## SiH3CH3 adsorbed on Si-terminated hexagonal MoSi2(10-11)
optB88-vdW//rev-vdW-DF2 results
remark: the same calculation in rev-vdW-DF2 missed its lab check on binding energies
harmonic free energy of adsorption at 10 Pa and 200 °C: 0.65 eV
harmonic free energy of adsorption at 10 Pa and 300 °C: 0.85 eV
harmonic free energy of adsorption at 10 Pa and 400 °C: 1.06 eV

## amorphous In-Ga-Zn oxide (In:Ga:Zn = 5:1:6), 13 O atoms (those within 4 Å of the defect) at an O vacancy holding one H (charge -1; as H on metal; the missing O was bonded to 3 In and 1 Ga; nearest metals In at 2.2 Å, In at 2.6 Å, Ga at 2.7 Å, In at 2.8 Å and In at 3.3 Å)
DFT (r2SCAN) results
remark: not checked against measurements; a learned potential made the glass; it may ionize in a larger cell; metals trap two of the electrons, and in HSE06 such forms are almost never as stable as charge +1; without the cell's charged background, about 0.2 eV higher per unit of positive charge
average defect-induced change in the initial-state O 1s binding energy of the same atoms: -0.04 eV

## zircon-type hafnium silicate, Ta(Si) defect
DFT (r2SCAN) results
distance between Ta and its nearest neighbor O in the -4 charge state: 1.96 angstrom
Ta off-site displacement, q = -4: 0.46 angstrom
distance between Ta and its nearest neighbor O in the -5 charge state: 2.00 angstrom
Ta off-site displacement, q = -5: 0.50 angstrom

## amorphous Al3O3N, one N2 molecule
transition-state theory on r2SCAN on r2SCAN+rVV10 geometries results
remark: not checked against measurements; a learned potential made the glass; for the intact gas, which may also react with the glass; uncertain by an order of magnitude or more; a real film may be far more permeable; in some cells the gas is partly an ion, which semilocal DFT favours, or one of the path's saddles is unconfirmed, so the barrier may be too low, or a lower path may be missing
common logarithm of the infinite-dilution permeability in mol m⁻¹ s⁻¹ Pa⁻¹ at T = 25 °C (median of 5 supercells): -105.7
common logarithm of the infinite-dilution permeability in mol m⁻¹ s⁻¹ Pa⁻¹ at T = 200 °C (median of 5 supercells): -72.4
common logarithm of the infinite-dilution permeability in mol m⁻¹ s⁻¹ Pa⁻¹ at T = 400 °C (median of 5 supercells): -55.6

## gaseous Si(OMe)3(OiPr), name: isopropoxytrimethoxysilane
G0W0@ωB97X-D3(BJ)//ωB97X-D3(BJ) results
BE of occupied level 7 (levels counted from the highest, degeneracies grouped): 12.9 eV
BE of occupied level 8 (levels counted from the highest, degeneracies grouped): 13.2 eV
BE of occupied level 9 (levels counted from the highest, degeneracies grouped): 13.7 eV
BE of occupied level 10 (levels counted from the highest, degeneracies grouped): 13.9 eV
BE of occupied level 11 (levels counted from the highest, degeneracies grouped): 15.0 eV
BE of occupied level 12 (levels counted from the highest, degeneracies grouped): 15.2 eV

## MgO (Fm-3m), Ga on Mg's site next to a vacancy of Mg, in its lowest form at each charge
hybrid DFT (HSE06) results
remark: not checked against measurements
(+/0) CTL above the VBM: 0.41 eV
pressure coefficient of the (+1/0) transition level relative to the valence band maximum: -6 meV/GPa
∂(E_CBM − ε(+1/0))/∂P: 71 meV/GPa

## θ-alumina (C2/m, No. 12), nearest-neighbor V(Al)–H(i) pair, charge -1, Cs symmetry, atom: the defect's H, with 1 O as neighbours
DFT (r2SCAN) results
d(H···O) to the closest acceptor that O–H points towards: 2.13 angstrom
O···O separation in the O–H···O contact with the nearest acceptor that the bond faces: 2.93 angstrom
O-H···O angle to the nearest acceptor that the O-H bond points toward: 138 deg

## hydroxylated monoclinic HfO2(001), with 7.6 bridging OH per nm², band of the antisymmetric Hf-O stretch of O bonded to three Hf (mixed with the skeletal bend at Hf bonded to Cl and four O; Hf-O stretch of O bonded to two Hf; the 2nd highest in wavenumber of 3 such; one mode per cell) at the reacting site after the step O-H* + (O)2HfCl2* → (O)3HfCl* + HCl (earlier: HfCl4 binds at O-H and loses Cl as HCl, then the grafted group loses Cl as HCl to another O-H; one surface proton had also moved), 1.1 nm² cell
DFT (PBEsol) results
remark: not checked against measurements; the product may have lower forms; less sure, as it couples to atoms that were held
infrared band strength per cell for out-of-plane polarisation: 10 km/mol

## amorphous SiO2 with one OH group to six Si (modelled as Si36O75H6), reaction Si-OH + CH3OH → Si-OCH3 + H2O of one molecule with one Si-OH bond, at one 1.61 Å bond picked as typical, with the attacked Si bonded to 4 O, and the leaving O to 1 H and 1 Si at an angle of 123° to the bond, with the molecule beside it, before it reacts
r2SCAN+rVV10 results
remark: the glass is a bond-switching model; other bonds change too
d(Si–O) between the attacked and leaving atoms: 1.63 angstrom
distance from the molecule-derived O to the attacked Si site: 3.67 angstrom
distance of the transferred hydrogen atom from the molecule's oxygen atom: 0.99 angstrom
leaving O–transferred H separation: 1.73 angstrom

## amorphous ternary oxide containing indium and zinc in a mole ratio of 1 to 3, O atom (bonded to 4 Zn; 3.71 Å from the defect) at interstitial H (charge -1; as a hydroxyl; nearest metals Zn at 2.3 Å, Zn at 2.5 Å, Zn at 2.7 Å, In at 2.7 Å and In at 2.7 Å)
DFT (r2SCAN) results
remark: not checked against measurements; a learned potential made the glass; it may ionize in a larger cell; metals trap two of the electrons, and in HSE06 such forms are almost never as stable as charge +1; without the cell's charged background, about 0.2 eV higher per unit of positive charge; with the core hole its sign may differ
initial-state O 1s core-level shift (CLS) from the mean O binding energy in the defect-free film: -0.60 eV
initial-state oxygen 1s core-electron binding energy minus that of the same atom without the defect: -0.12 eV

## cubic osmium monosilicide (Pm-3m, No. 221), isolated 0.73 nm thick (100) slab, 5 atomic layers, Si-terminated on both sides, T = 300 K, transport along [010]
PBEsol + non-self-consistent spin-orbit coupling on rescaled r2SCAN geometries results
remark: not checked against measurements; a lower magnetic state may have been missed; functionals differ widely on its moments
ballistic conductance per unit width for a Fermi level shift of -0.2 eV: 8.64 G₀/nm
ballistic conductance per unit width for a Fermi level shift of -0.1 eV: 9.00 G₀/nm
ballistic conductance per unit width for a Fermi level shift of +0.1 eV: 7.37 G₀/nm
ballistic conductance per unit width for a Fermi level shift of +0.2 eV: 8.14 G₀/nm

## a single S adatom on Pt(100)
r2SCAN+rVV10 results
remark: not checked against measurements
ΔE_ads from the free atom (negative = exothermic): -5.980 eV

## amorphous ternary oxide containing indium and zinc in a mole ratio of 5 to 1, O atom (neighbours Zn at 2.02 Å (which has 5 O), In at 2.14 Å (6 O), In at 2.24 Å (5 O), In at 2.29 Å (5 O)), sample 4, generated by quenching, no defect introduced
r2SCAN ΔSCF results
remark: not checked against measurements; a learned potential made the glass
XPS chemical shift ΔEb of the O 1s level relative to its mean in the defect-free film: 0.36 eV

## pre-reactive complex in the gas-phase reaction of ReCl5 with CH3CH(CH3)OH forming Re(CH3CH(CH3)O)Cl4 and HCl, S = 1
ωB97X-D3(BJ) (ωB97X-V for some structures) results
molar entropy at 298 K and 1 bar referenced to the isolated reactants: -165.3 J/(mol K)

## amorphous ternary oxide containing indium and gallium in a mole ratio of 1 to 2, H atom (neighbours Ga at 1.70 Å (which has 4 O), Ga at 1.90 Å (4 O), In at 2.38 Å (4 O); nearest O at 2.43 and 2.48 Å) at an O vacancy holding one H (charge +1; as H on metal; the missing O was bonded to 1 In and 3 Ga; nearest metals Ga at 1.9 Å, Ga at 1.9 Å, Ga at 2.2 Å, In at 2.3 Å and Ga at 3.4 Å)
HSE06 on r2SCAN geometries results
remark: such values missed their lab check, which had only other elements; a learned potential made the glass
nuclear quadrupole coupling constant C_Q of ²H: 0.069 MHz
EFG asymmetry parameter η: 0.17

## V_Al near the interfaces of SiO2 on polar-terminated Al0.25Ga0.75N, 5.8 Å into the Al0.25Ga0.75N from interface 1, the metal face, (0001), of Al0.25Ga0.75N against SiO2, site bonded to 4 N
TASK results
remark: one site in one model; not converged with the cell's size; an unsure charge correction; the same calculation in HSE06 missed its lab check
defect transition level (-2/-3) above EV of Al0.25Ga0.75N: 1.78 eV

## non-crystalline Al2SiO5, reaction Si-O + HCl → Si-Cl + H-O of one molecule with one Si-O bond, at a single typical bond 1.59 Å long, where the attacked silicon has 4 Si–O bonds and the leaving oxygen has 1 O–Si and 1 O–Al bonds 143° apart
r2SCAN on r2SCAN+rVV10 geometries results
remark: the same calculation in r2SCAN+rVV10 missed its lab check on reaction energies; a learned potential made the glass; the search is unsure in glasses with a metal; the molecule splits at another bond first
energy of reaction from the separated gas molecule and glass, negative when energetically favored: 1.73 eV

## bare Mo(110), C atom (bonded to 3 H and C; one of 3 alike) of intact adsorbed tBuCOOH, coverage 0.89 per nm²
r2SCAN ΔSCF on r2SCAN+rVV10 geometries results
remark: not checked against measurements
core-level C 1s binding-energy shift (relative to C bonded to 3 H and C in gaseous tBuCOOH, a mean over 3 such atoms, after adding the adsorbate-free surface's work function): -1.44 eV
initial-state part of the C 1s shift (relative to C bonded to 3 H and C in gaseous tBuCOOH, a mean over 3 such atoms, after adding the adsorbate-free surface's work function): 0.74 eV
final-state (screening) part of the C 1s shift (relative to C bonded to 3 H and C in gaseous tBuCOOH, a mean over 3 such atoms, after adding the adsorbate-free surface's work function): -2.18 eV

## a-InGaZnO4 obtained at a quenching rate of 270 K ps⁻¹, O atom (bonded to 1 Ga and 2 Zn; to 1 Ga and 3 Zn without the defect; 3.12 Å from the defect) at an O vacancy with one H 3.6 Å away (charge -1; as H on metal; the missing O was bonded to 2 In and 1 Ga; the metals nearest to the vacant site are Zn at 1.5 Å, In at 1.9 Å, Zn at 2.1 Å, Zn at 2.6 Å and Ga at 3.0 Å)
DFT (r2SCAN) results
remark: not checked against measurements; a learned potential made the glass; metals trap two of the electrons, and in HSE06 such forms are almost never as stable as charge +1; includes a lasting rearrangement of the glass; without the cell's charged background, about 0.2 eV higher per unit of positive charge; with the core hole its sign may differ
initial-state O 1s core-level shift (CLS) from the mean O binding energy in the defect-free film: -0.24 eV
initial-state oxygen 1s core-electron binding energy minus that of the same atom without the defect: -0.42 eV

## on-surface decomposition of Al(N(CH3)2)2Cl* to Al(N(CH3)2)2* and Cl* on D0₂₃ ZrAl3(110) with Al termination
r2SCAN+rVV10//rev-vdW-DF2 results
remark: this method puts whole depositions too far uphill
reaction energy with each species adsorbed separately: 0.14 eV

## a-InGaZnO (In:Ga:Zn = 1:2:1), Ga atom (bonded to 5 O at 1.85 to 2.05 Å), sample 5, generated by quenching, no defect introduced
DFT (r2SCAN) results
remark: such values missed their lab check; a learned potential made the glass
quadrupole interaction constant C_Q of the ⁷¹Ga nucleus: -21.3 MHz
EFG asymmetry parameter η: 0.44

## BN (F-43m), Mg on B's site next to a vacancy of N, charge +2
DFT (r2SCAN) results
3-atom average of the B net atomic charge (Bader) at 2.2 Å from the defect center: 2.13 e
3-atom average of the N net atomic charge (Bader) at 2.3 Å from the defect center: -2.21 e
6-atom average of the N net atomic charge (Bader) at 2.6 Å from the defect center: -2.19 e
3-atom average of the N net atomic charge (Bader) at 3.0 Å from the defect center: -2.19 e

## rutile tin dioxide, Si(Sn) defect, spin magnetic moments of 1 and 0 μB in charge states +1 and 0, respectively
DFT (r2SCAN) results
remark: one charge would lose its carrier to a band; this method missed its lab check
(+/0) CTL above the VBM: -0.10 eV
(+/0) CTL below the CBM: 1.87 eV

## an intermediate of the gas-phase ligand exchange Al(CH3)2Cl + Al(N(CH3)2)3 → Al(N(CH3)2)(CH3)2 + Al(N(CH3)2)2Cl, singlet, with both the old and the new bonds
ωB97X-D3(BJ) results
Al-Cl bond distance (bond that forms during the reaction): 2.29 angstrom
bond order (Mayer) of the Al–Cl bond formed on going from reactants to products: 0.64

## bare GaN(10-10), etch step *GaBr + HBr(g) → *GaBr-Br + H (on 1 N), where Br is shared with Ga (HBr splitting its H-Br bond; once the site has reacted with 1 HBr), 0.99 nm² cell
rev-vdW-DF2//r2SCAN+rVV10 results
remark: not checked against measurements; a barrierless path may exist; the molecule first splits at other atoms; the saddle may be that of another motion
activation barrier from an intermediate: 0.33 eV
TS energy relative to isolated reactants: -0.56 eV

## (10-10)-oriented AlN functionalized with a single NH2 at every surface Al site and a single H at every surface N site, reaction N-H* + ZrCl4 → N-ZrCl3* + HCl (first ligand exchange), in-plane supercell area of 0.93 nm²
RPBE//r2SCAN+rVV10 results
remark: not checked against measurements
ΔE_ads of the pre-reaction complex (negative when bound): -0.35 eV

## formation of Al(CH3)Cl* and CH3* from Al(CH3)2Cl* on the Al/Ni-terminated (110) facet of NiAl already carrying 22.4 Ni adatoms per nm², in-plane cell area 0.94 nm²
harmonic transition-state theory on r2SCAN+rVV10//rev-vdW-DF2 results
remark: the same calculation in rev-vdW-DF2 missed its lab check on clean surfaces' barriers; the surface itself rearranges; may include the slab's own magnetism; the program warned about an electronic state; the layer rearranges into a higher form than its reference, and a lower one may exist; may be too fast, as any rise to the separated fragments isn't counted
log10(k1/s⁻¹), forward step, T = 200 °C: 11.6
log10(k1/s⁻¹), forward step, T = 300 °C: 11.8
log10(k1/s⁻¹), forward step, T = 400 °C: 11.9

## wurtzite GaN with Fe on 16.7% of the cation sites, stress-free, one quasi-random Ga40Fe8N48 cell
DFT (r2SCAN) results
remark: not checked against measurements; an electronic state is unsure
a: 3.194 angstrom
c-axis lattice constant: 5.191 angstrom

## cluster of 4 niobium atoms on an octahedrally coordinated (1T) HfS2 monolayer, adsorbed without reacting with the surface
r2SCAN+rVV10 results
remark: this method missed its lab check; rests on an intact structure that is metastable against reacting with the surface; the flat form isn't level
relative energy of the upright or heaped isomer with respect to the flat-lying isomer: -0.52 eV

## amorphous Ta2O5 bearing 4.7 OH groups per square nanometer, Ti atom (in Cl3Ti; bonded to 3 Cl, and to 3 O of the surface) of the adsorbed product of the step O-H* + TiCl4 → O-TiCl3* + HCl, adsorbate coverage of 0.79 per nm²
PBEsol ΔSCF on r2SCAN+rVV10 geometries results
remark: its lab check passed, but had no case like this; one small patch, and a learned potential made the glass; the surface is metastable, as it has a lower form; its calibration, in a metal, may not carry over; the product may have lower forms; less sure, as electrons probably drifted into a level that the hole pulls down; less sure for a transition metal in a compound
Ti 2p3/2 BE (vs. E_vac of the adsorbate-free surface, one-point calibration to experiment): 462.39 eV

## a shorted capacitor of polar (Pca21) Hf0.5Zr0.5O2 (111) between Pt(111) electrodes, 6 cation planes thick, ordered alloy, fcc Pt strained to fit the film, abrupt single-domain model, polarization counted from cubic fluorite, polarized from bottom to top, with one O vacancy just above cation plane 1 from the bottom (by its place in the cubic fluorite), on a site that is threefold in the bulk, one per 45 Å², neutral cell, planes counted from the interface that the polarization points away from
r2SCAN+rVV10 results
remark: not checked against measurements; an electrode reconstructed; the vacancy moved to another sort of site, and these values are for that one
defect-induced band-edge shift in cation plane 1 (referenced to EF): -0.24 eV
defect-induced band-edge shift in cation plane 2 (referenced to EF): -0.28 eV
defect-induced band-edge shift in cation plane 3 (referenced to EF): -0.19 eV
defect-induced band-edge shift in cation plane 4 (referenced to EF): -0.14 eV
defect-induced band-edge shift in cation plane 5 (referenced to EF): -0.11 eV
defect-induced band-edge shift in cation plane 6 (referenced to EF): -0.08 eV

## rhombohedral antimony telluride (R-3m, No. 166), Pd(Sb) defect
DD-RSH-CAM results
remark: a charge may not be stable; a lower state may be missing; a further charge may be stable; this method missed its lab check
lowest value of q among the stable charge states: -3 e